When Nb_ad on free-standing ML 2H-WSe₂ is calculated with r2SCAN+rVV10 (remark: the same atoms are lower as another defect; not checked against measurements), the ΔH_f(q = 0) vs bcc Nb is 5.05 eV.
When CO on S's site in free-standing monolayer 1T-HfS2 is calculated with rev-vdW-DF2 (remark: the same atoms are lower as another defect; a lower bound, as the guest's own compounds aren't counted; not checked against measurements), the formation energy in the neutral charge state in the Hf-rich limit, with C referenced to graphite and O to gas-phase O₂ is -1.10 eV and the formation energy in the neutral charge state in the S-rich limit, with C referenced to graphite and O to gas-phase O₂ is 1.25 eV.